DFT results

compound  symmetry  theory  number of 5p electrons per barium atom in filled states  mean energy of the filled barium 5p states measured from the Fermi level [eV]  number of 5d electrons per gold atom in filled states  mean energy of the filled gold 5d states measured from the Fermi level [eV]  number of 5s electrons per indium atom in filled states  mean energy of the filled indium 5s states measured from the Fermi level [eV]
Ba2Au3InAl4  P-4m2  r²SCAN  5.9  -13.29  9.6  -5.06  1.1  -5.86